Calculated properties

According to PBEsol on r²SCAN+rVV10 geometries, a free-standing (-101) film of 8 cation layers cut from monoclinic (P21/c) ZrO2 (with 1 × (O added as a peroxide) on each face per 35 Å² cell) (remark: not checked against measurements) has an E_surf (mean of both faces, relative to the crystal and free O2 at 0 K) of 1.38 J m-2, an energy measured from the monoclinic (P21/c) bulk and a reservoir of free O2 at 0 K of 380.7 meV per cation, a ΔE_rxn for bare film + O2 → surface peroxide, per O added (negative if exothermic) of 0.083 eV and a magnitude of the vacuum-level step across the film of 1.05 eV.
According to PBEsol on r²SCAN+rVV10 geometries, a freestanding HfO2 membrane with (001) faces and 8 cation layers, derived from the monoclinic P21/c polymorph (H2O coverage of 2 per 26 Å² on each side) (remark: the same calculation in r2SCAN+rVV10 missed its lab check) has an E_surf (mean of both faces, relative to the crystal and free H2O at 0 K) of -0.14 J m-2 and a ΔE per adsorbed H2O with respect to the clean film (negative when adsorption is favored) of -1.517 eV.